DFT results

When monoclinic Sn$_{2}$CuAu$_{7}$Ag in No. 8 is calculated with r2SCAN meta-GGA, the shortest center-to-vertex distance in the Ag coordination polyhedron is 2.807 Å and the distance from Ag to its farthest first-shell neighbor is 3.403 Å.